Calculated properties

amorphous In-Ga-Zn oxide (In:Ga:Zn = 2:3:1), In atom (with a share of the trapped electrons; neighbours O at 2.12, 2.15, 2.23 and 2.42 Å; nearest metal In at 2.95 Å; 1.82 Å from the defect) at an O vacancy with one H 3.4 Å away (charge -1; as H on metal; the missing O was bonded to 2 In, 1 Ga and 1 Zn; the metals nearest to the vacant site are In at 1.5 Å, In at 1.8 Å, In at 2.6 Å, In at 2.8 Å and Ga at 3.4 Å)
functional: r2SCAN
remark: a learned potential made the glass; metals trap two of the electrons, and in HSE06 such forms are almost never as stable as charge +1
increase in s-electron count within the atomic sphere relative to the same atom without the defect: 0.12

indium zinc oxide (amorphous, 1 In per 2 Zn), O atom (bonded to 2 In and 1 Zn; 2.87 Å from the defect) at interstitial H (charge -1; as H on metal; nearest metals Zn at 1.6 Å, In at 1.8 Å, Zn at 2.3 Å, Zn at 3.3 Å and In at 3.4 Å)
functional: LAK on r2SCAN geometries
remark: such values missed their lab check; a learned potential made the glass; usually not the lowest form at this charge
¹⁷O QCC (C_Q): 4.50 MHz

amorphous In-Ga-Zn-O (In:Ga:Zn = 5:1:3), O atom (bonded to 2 In and 2 Zn; 2.75 Å from the defect) at two interstitial H from a split H2 (charge 0; as one H on metal and a hydroxyl; the metals nearest to either H are Zn at 1.7 Å, Zn at 2.0 Å, In at 2.5 Å, In at 2.6 Å and In at 2.6 Å)
functional: r2SCAN
remark: not checked against measurements; a learned potential made the glass; with the core hole its sign may differ
initial-state oxygen 1s core-electron binding energy minus its mean value in the film without defects: -0.33 eV
O 1s binding energy shift in the initial-state approximation, relative to the same atom without the defect: -0.25 eV

the reaction MoO2(acac)2(g) + 6 SiH(CH3)3(g) → Mo(s) + 5 Si(CH3)3(OH)(g) + 3 CHCCCH(g) + SiO(g) + 7 H2(g) + CH4(g), acac: acetylacetonate
functional: optB88-vdW//rev-vdW-DF2
remark: this method missed its lab check, putting depositions too far uphill
electronic energy of reaction: 12.62 eV
free energy change of the reaction at 200 °C, 1 bar of each gas: 4.33 eV
free energy change of the reaction at 300 °C, 1 bar of each gas: 2.88 eV
free energy change of the reaction at 400 °C, 1 bar of each gas: 1.39 eV

Si nitride Si-N bond cleavage by OH⁻ (Si(NH₂)₂F-NHSiH₃ cluster, aqueous phase), associative attack at 1 molar etchant, with 6 more water molecules included explicitly
functional: r2SCAN-D4/SMD//B3LYP-D4
remark: this method missed its lab check; in ωB97M-V/SMD it lies below a neighboring minimum, so is no barrier from that side
Gibbs free energy change from the isolated reactants to the third transition state (coupled Si-N cleavage and H transfer) at 25 °C: 4.0 kJ/mol

elementary step *SiH₂Br → *SiHBr + *H over Sc/Si-terminated ScSi(010) (lattice parameters ordered c < a < b)
functional: harmonic transition-state theory on r2SCAN+rVV10//rev-vdW-DF2
remark: the same calculation in rev-vdW-DF2 missed its lab check on barriers; a bond is so stretched that an adsorbate may be little more than its pieces; the saddle has no imaginary mode on a rigid slab
log10 of the forward rate coefficient in s⁻¹ at 200 °C: 6.1
log10 of the forward rate coefficient in s⁻¹ at 300 °C: 7.2
log10 of the forward rate coefficient in s⁻¹ at 400 °C: 7.9

fluorinated α-Al₂O₃(0001) with 10.2 F/nm², reaction Al(CH3COO)3* → Al vacancy + Al(CH3COO)3(g) at a top Al atom (originally bonded to 3 F and 3 O), rebuilt surface, 1.37 nm² simulation cell
functional: rev-vdW-DF2//r2SCAN+rVV10
remark: not checked against measurements; the surface has many rebuilt forms, and lower ones may exist
E_des(etch product): 5.35 eV

F2 adsorbed on fluorinated rutile TiO2(110), with 5.2 terminal F and 5.2 bridging F per nm², coverage 0.87 per nm², reacted: split into 2 × F (on Ti), 1 F-F bond opened
functional: rev-vdW-DF2//r2SCAN+rVV10
remark: not checked against measurements; depends on the slab's thickness; the surface is metastable, as it has a lower form; other products may be lower
ΔE_ads, reactive, from the gas phase (exothermic < 0): -1.76 eV

amorphous SiC:H with a hydrogen content of 42 at.% (simulation cell Si₄₀C₄₄H₆₀), reaction Si-C + HCl → Si-Cl + H-C of one molecule with one Si-C bond, minimum from a search over such bonds
functional: PBE0-D3(BJ) on r2SCAN+rVV10 geometries
remark: the same calculation in r2SCAN+rVV10 missed its lab check on reaction energies; the glass is a bond-switching model
reaction energy ΔE referenced to the isolated molecule and the bare glass, negative if favorable: -1.68 eV

interstitial O₂ in amorphous Ga-Zn-O (Ga:Zn = 1:2), void-adjacent site average, E_F = E_CBM, vs. O₂(g)
functional: r2SCAN
remark: a learned potential made the glass; not checked against measurements, and a related check on crystals missed; without dispersion
charged-state formation energy (q = 0): 0.13 eV
charged-state formation energy (q = -1): -0.34 eV
charged-state formation energy (q = -2): -0.77 eV

bare (110) face of GaAs, surface Ga atom (bonded to 3 As, and to F of the adsorbate; 0.2 Å below the adsorbate-free surface's top heavy atom) beside reacted XeF2 (split into Xe (with no bond to the surface), F (on Ga) and F (on As)), at a coverage of 0.74/nm²
functional: r2SCAN ΔSCF on r2SCAN+rVV10 geometries
remark: its lab check passed, but had no case like this; other products may be lower
Ga 2p3/2 relative binding energy (substrate line set to zero): -0.04 eV
Ga 2p3/2 BE shift from the substrate line (initial-state part only): -0.60 eV
final-state contribution to the Ga 2p3/2 core-level shift relative to the substrate peak: 0.56 eV

γ-InSe in space group R3m with Br on 2% of its Se sites, N(Br) = 3.4×10²⁰ cm⁻³, bulk layered crystal, neutral dopants (q = 0) in a periodic array, site coordinated by 3 In in the higher-z half of its layer, cell vectors fixed at the undoped r2SCAN+rVV10 lattice, site symmetry 3m, no spin-orbit interaction
functional: r2SCAN on r2SCAN+rVV10 geometries
remark: the same calculation in HSE06 missed its lab check; another form is close in energy, and other methods may prefer it
electron optical mass parallel to c for the rigid-band host at equal carrier concentration: 0.295 m_e
conductivity effective mass perpendicular to c (pristine host, rigid-band model, same electron density): 0.325 m_e

Re solute at the Σ5(310)[001] STGB in fcc Cu, solute on the Cu site 2.7 Å away from the interface plane, boundary area of 0.81 nm² per solute atom
functional: r2SCAN
remark: this method missed its lab check
segregation energy relative to a substitutional site in bulk Cu (negative = favorable segregation): -0.12 eV

anatase TiO2 (I41/amd) with Sb on 6.25% of the Ti sites (1.8×10²¹ cm⁻³), periodic array of neutral dopants, at the undoped r2SCAN lattice
functional: r2SCAN
remark: not checked against measurements
Δ_SOC(E_F − E_C) for the undoped host with rigid bands at the same electron concentration n: 0.000 eV

monoclinic (P21/c) Hf0.5Zr0.5O2 with La on 3.12% of the cation sites and F on 1.56% of the anion sites, stress-free, one quasi-random Zr16Hf15LaO63F cell
functional: LDA
remark: not checked against measurements
median of the three pseudocubic lattice parameters: 5.177 Å

an adlayer of cod on Al/Cu-terminated θ-CuAl2(101), 1.88 nm² cell, cod: 1,5-cyclooctadiene
functional: optB88-vdW//rev-vdW-DF2
remark: not checked against measurements
ΔE_ads per adsorbate (mean, 0.5 nm^-2, negative = exothermic): -0.57 eV
ΔE_ads per adsorbate (mean, 1.6 nm^-2, negative = exothermic): -0.78 eV
ΔE_ads per adsorbate (mean, 2.1 nm^-2, negative = exothermic): -0.83 eV
ΔE_ads per adsorbate (mean, 3.2 nm^-2, negative = exothermic): -0.73 eV

gaseous GaMe2(NH3), name: amminedimethylgallium
functional: binary-encounter-Bethe (BEB) theory on G0W0 levels//ωB97X-D3(BJ)
remark: this method missed its lab check
maximum of the total ionization cross section σ_ion(E) for electron collisions: 14.2 Å²

monoclinic HfO2 (P21/c), vacancy of O next to a vacancy of O, on the O site with 4 Hf neighbours at a mean 2.20 Å and the O site with 3 Hf neighbours at a mean 2.08 Å, net spin 0 μB at charge +2 and 1 μB at charge +1, in a metastable form at charge +2
functional: HSE06
remark: the pair isn't bound at some charges; the host also self-traps holes; such values missed their lab check
full width at half maximum of the emission band at 0 K for hole capture at charge +1: 0.45 eV

indium zinc oxide (amorphous, 1 In per 1 Zn), O atom (bonded to 2 In and 2 Zn; 2.92 Å from the defect) at an O vacancy (charge +2; the missing O was bonded to 2 In and 2 Zn; nearest metals In at 2.2 Å, Zn at 2.3 Å, Zn at 2.5 Å, In at 2.7 Å and Zn at 2.9 Å)
functional: LAK on r2SCAN geometries
remark: such values missed their lab check; a learned potential made the glass; includes a lasting rearrangement of the glass
¹⁷O QCC (C_Q): -1.80 MHz

F⁻-induced rupture of the Si–Si bond in the model silicon cluster SiH₂(OH)-SiH₃ in water with NH₄⁺ present, associative mechanism, 3 additional explicit waters, preformed etchant complex at 1 mol/L
functional: PBE0-D3(BJ)/SMD//B3LYP-D4
remark: this method missed its lab check
relative Gibbs energy of the pre-reactive complex (25 °C, separated reactants as zero): 13.7 kJ/mol
G_rel of the 1st TS (forming Si–F bond, 25 °C, zero at separated reactants): 45.0 kJ/mol
relative free energy ΔG of the adduct IM1 at 25 °C (separated reactants taken as zero): 31.0 kJ/mol
Gibbs energy change from the separated reactants to transition state 2 (Si–Si bond scission) at 25 °C: 59.7 kJ/mol
second-intermediate free energy referenced to the free reactants (bond broken, entering group bonded to the centre, 25 °C): 45.9 kJ/mol
Gibbs energy ΔG of the post-reactive complex relative to the reactants at infinite separation (25 °C): -65.4 kJ/mol

short-circuited RhAl/PbZr₀.₅Ti₀.₅O₃/RhAl (001) heterostructure with Rh-terminated RhAl and with PbZr₀.₅Ti₀.₅O₃ in the tetragonal P4mm phase, 17 cation planes thick, ending in (Zr,Ti)O2, ordered alloy, CsCl-type RhAl strained to fit the film, abrupt single-domain model, at the interface that the polarization points toward
functional: r2SCAN+rVV10
remark: not checked against measurements; the electrode is strained by up to 5.2%
distance between the film's outermost cation plane and the first electrode plane: 1.89 Å
first-layer buckling of the electrode: 0.00 Å
total Bader charge in the interface-side half of the electrode slab: -1.23 e/nm²
avg. Bader charge, outermost film O: -1.23 e
Δz_max of the film's O beyond its outermost cations: -0.31 Å

amorphous Ta2O5 with 4.7 OH per nm², Ti atom (in C6H15O3Ti; bonded to 3 O, and to 3 O of the surface) of the adsorbed product of the step O-Ti(OiPr)3* + H2O → O-Ti(OH)(OiPr)2* + iPrOH (earlier: Ti(OiPr)4 binds at O-H and loses OiPr as iPrOH), coverage 0.79 per nm²
functional: HSE06 ΔSCF on r2SCAN+rVV10 geometries
remark: its lab check passed, but had no case like this; one small patch, and a learned potential made the glass; the surface is metastable, as it has a lower form; its calibration, in a metal, may not carry over; the product may have lower forms; less sure for a transition metal in a compound
BE(Ti 2p3/2) relative to E_vac of the surface prior to adsorption (single-line experimental calibration): 462.43 eV

Ag (Fm-3m), V on Ag's site at the 1/2⟨110⟩ edge dislocation, Burgers vector 1/2⟨110⟩, line along ⟨112⟩, glide plane (111), one defect per 9.9 Å of line
functional: RPBE on PBEsol geometries
remark: the same calculation in r2SCAN missed its lab check; only the best place tried, as it's hardly bound or is repelled
segregation energy to the dislocation, sign chosen so that positive means attraction: -0.03 eV

the reaction CoCp(CO)2* → CoCp(CO)* + CO* on Si-terminated CoSi2(111) precovered with 6.1 I per nm², 1.49 nm² cell
functional: harmonic transition-state theory on RPBE//rev-vdW-DF2
remark: the layer rearranges into a higher form than its reference, and a lower one may exist; the search may have missed a lower arrangement of the layer; may be too fast, as any rise to the separated fragments isn't counted
log10 γ (reaction probability per gas-phase collision with the surface, no blocking by the layer, 300 °C): -41.4

amorphous In-Ga-Zn-O (In:Ga:Zn = 3:2:1), O atom (bonded to 2 In and 2 Ga; 2.80 Å from the defect) at interstitial H (charge -1; as a hydroxyl; nearest metals Ga at 2.5 Å, Ga at 2.6 Å, Ga at 2.6 Å, In at 2.8 Å and In at 2.8 Å)
functional: HSE06 on r2SCAN geometries
remark: such values missed their lab check; a learned potential made the glass; it may ionize in a larger cell; metals trap two of the electrons, and in HSE06 such forms are almost never as stable as charge +1; includes a lasting rearrangement of the glass
¹⁷O QCC (C_Q): -2.34 MHz

HF₂⁻-induced rupture of the Si–Si bond in the model SiGe cluster SiF₃-Si(SiH₃)(GeH₃)₂ in water, associative attack at 1 molar etchant, with 3 more water molecules included explicitly
functional: ωB97M-V/C-PCM//B3LYP-D4
remark: this method missed its lab check
relative Gibbs energy of the pre-reactive complex (25 °C, separated reactants as zero): 22.5 kJ/mol
G_rel of the 1st TS (forming Si–F bond, 25 °C, zero at separated reactants): 22.1 kJ/mol
relative free energy ΔG of the adduct IM1 at 25 °C (separated reactants taken as zero): -12.2 kJ/mol
G_rel of the second TS (H transfer and Si–F bond formation, 25 °C, zero at the isolated reactants): 5.7 kJ/mol
ΔG of the second intermediate vs. separated reactants (adduct, 25 °C): -5.3 kJ/mol
ΔG(INT3) vs. separated reactants (bond broken, new group on the center, 25 °C): -2.6 kJ/mol

indium gallium oxide (amorphous, 1 In per 1 Ga), O atom (bonded to 3 Ga; 2.59 Å from the defect) at interstitial H (charge -1; as a hydroxyl; nearest metals Ga at 2.4 Å, In at 2.5 Å, In at 2.6 Å, Ga at 2.6 Å and Ga at 2.8 Å)
functional: HSE06 on r2SCAN geometries
remark: such values missed their lab check; a learned potential made the glass; it may ionize in a larger cell; metals trap two of the electrons, and in HSE06 such forms are almost never as stable as charge +1; includes a lasting rearrangement of the glass
¹⁷O QCC (C_Q): 6.08 MHz

Si-doped BP (F-43m, 6.25% of B sites substituted, 2.7×10²¹ cm⁻³), periodic charge-neutral doping, pristine r2SCAN lattice constants, SOC not included
functional: r2SCAN
remark: not checked against measurements
dopant scattering strength for electrons 0.10 eV from the band edge at scattering vector 1.39 Å⁻¹, as rms matrix element times cell volume: 34 eV Å³

O interstitial in low-density amorphous InGaZnO₄ (5.53 g/cm³), averaged across sites
functional: HSE06 + transition-state theory with r2SCAN prefactors
remark: a learned potential made the glass; not checked against measurements; it may sooner change its charge at some sites; a lower hop is often missed
log10 of the excess O²⁻ hopping rate in s⁻¹ over the lowest barrier, charge state -2, at 100 °C: -0.6
log10 of the excess O²⁻ hopping rate in s⁻¹ over the lowest barrier, charge state -2, at 250 °C: 3.2
log10 of the excess O²⁻ hopping rate in s⁻¹ over the lowest barrier, charge state -2, at 400 °C: 5.4

aqueous cleavage of the Si-N bond of Si(OPO(OH)2)(OH)2-NHSiH3 (a cluster model of nitride in phosphoric acid) by H3PO4 with H3O⁺, associative mechanism, 3 additional explicit waters, preformed etchant complex at 1 mol/L
functional: PBE0-D3(BJ)/SMD//B3LYP-D4
remark: this method missed its lab check; ωB97M-V's Si-N barriers are far below those from measured etch rates
maximum Gibbs energy rise from the reactants or any minimum to a later transition state at 25 °C: 27.9 kJ/mol
log10 of the per-bond transition state theory rate in s⁻¹ at 25 °C with 1 M preformed etchant complex: 7.9

hydroxylated α-quartz SiO₂(101̄0) with 7.6 vicinal Si–OH per nm², band of the bend of OH bonded to Si (mixed with the Si-O stretch of OH bonded to Si; the higher in wavenumber of 2 such; one mode per cell) at the reacting site after the step O-H* + HfCl4 → O-HfCl3* + HCl, lateral cell size 1.3 nm²
functional: rev-vdW-DF2
remark: not checked against measurements; the product may have lower forms
infrared intensity per cell for polarization perpendicular to the surface: 14 km/mol

Ru₃₆W₂₄C₄₀ (amorphous), prepared by the melt-quenching technique
functional: LDA on PBEsol geometries
remark: some light atoms bonded to each other; not fully relaxed; a learned potential made the glass
N(E_F): 0.51 states/(eV atom)